DFT results

Ir2Si (P-62m, hexagonal); r2SCAN; misfit strain for the best symmetry-preserving match to ZnO(0001) 4.8 %; minimum coincidence cell area A_min on ZnO(0001) for misfit up to 2% 181 Å²; lattice mismatch strain with ZnO(0001) for the best simple match that retains symmetry 4.8 %; ε_misfit on ZnO(0001) (best simple lattice match) 4.8 %